Formula	System	Theory	Remark	Migration energy of the Pd–vacancy pair on Cu sites along [1̄01] [eV]	Migration energy of the Pd–vacancy pair on Cu sites along [12̄1] [eV]
Pd diffusion along the coincidence interface of Cu(111) with β-Si₃N₄(0001)	coincidence-site match of 9:1 surface cells, θ = 0°, Si₃N₄ strain -0.3%, -0.3%	GGA-PBEsol	the same calculation in r2SCAN missed its lab check; an idealized interface	1.15	1.15